Within HSE06//r2SCAN+rVV10, hydroxylated monoclinic ZrO2(001), with 7.5 bridging OH per nm², after replacing 1.9 OH per nm² by F (1.07 nm² cell) is found to have an E_v of the slab's upper half relative to E_vac of -8.17 eV and a LUMO level of the upper half of the slab relative to vacuum of -2.64 eV.
4H-SiC(000-1), with one H on each top C atom, after replacing 12.2 H per nm² by Cl (0.98 nm² cell) was studied in r2SCAN+rVV10 (remark: a rebuilt layer, which a real surface needn't reach; on the hexagonally stacked one of this polytype's two terraces; this method missed its lab check on level shifts), where its E_v of the slab's upper half relative to E_vac equals -5.60 eV and its LUMO level of the upper half of the slab relative to vacuum equals -3.94 eV.